r²SCAN+rVV10//rev-vdW-DF2 predicts that NH3* + Cl* → NH2* + HCl* on Mo(321) (remark: the same calculation in rev-vdW-DF2 missed its lab check; the barrier may be too low, as DFT didn't follow the whole path) has an activation barrier from the separately adsorbed reactants of 2.37 eV.
RPBE//rev-vdW-DF2 gives CH3CHC(O)CHC* + O* → CH2CHC(O)CHC* + OH* on Ru(0001) an activation barrier from the separately adsorbed reactants of 1.31 eV.